Calculated properties

r²SCAN ΔSCF gives a substitutional Te impurity in Si (charge 0, atom: Te with 4 Si at 2.64 to 2.68 Å, part of the defect) (remark: such values missed their lab check, which had only other elements; one k-point can split like atoms by about 0.3 eV; less sure, as charge may have moved towards the hole) a Te 3d binding energy minus that of tellurium substituting for silicon in charge state +2 of -1.23 eV and a final-state component of the Te 3d CLS (vs. Te_Si with q = +2) of -0.17 eV.